Formula & Symmetry & Case & Method & Bulk modulus [GPa] \\
\hline
Mg1 N2 W1 & P63/mmc, No. 194 & - & DFT-r2SCAN & 279 \\
As1 Li2 S4 Tl1 & I-42m, No. 121 & - & DFT-PBEsol & 31 \\
Ba1 O12 S4 Sc2 & P-1, No. 2 & - & MACE-MPA-0 (machine-learned potential) & 41 \\
Au3 Ba1 Cu2 & P6/mmm, No. 191 & lattice parameters set to BaPt3Cu2 values & DFT-PBEsol & 159 \\
Cu3 Ir1 Pt2 & Pmmm, No. 47 & lattice parameters set to CoPt2Cu3 values & SevenNet-l3i5 (machine-learned potential) & 295 \\
La1 O1 Sn1 & P4/nmm, No. 129 & - & MACE-MPA-0 (machine-learned potential) & 64 \\
Al4 Ge2 Mn1 Y2 & I4/mmm, No. 139 & - & SevenNet-0 (machine-learned potential) & 91 \\
trimanganese silicide (Mn3Si) & Pm-3n, No. 223 & - & DFT-PBEsol & 271 \\
Ba6 Ni1 Zn1 & P-31c, No. 163 & - & DFT-r2SCAN & 11 \\
C2 Si13 Sn1 & P-42m, No. 111 & - & DFT-r2SCAN & 106 \\
Br2 Pb2 S1 & R-3m, No. 166 & - & rev-vdW-DF2 & 23 \\
Ni5Bi3In4 & P3m1 & - & PET-OMat-S (machine-learned potential) & 65 \\